Computed values

Cr2V3 in I4/mmm by GGA-PBEsol → heat of formation -0.07 eV per atom
TiZrGe2Te2 in P4mm, Sc on the Zr site (ScZr), 1 in every 4 substituted by HSE06 hybrid DFT → computed width of the largest electronic gap close to EF 0.240 eV, computed energy separation between the highest filled and lowest empty states 0.000 eV
GaAl3Ge4O14 in P1 by r2SCAN meta-GGA → mean separation ⟨d⟩ between gallium and its 5 closest neighbors 1.917 Å
(001) PtCo5Mn6 surface in Immm, 18.2 Å thin film by GGA-PBEsol → E_vac − EF 4.69 eV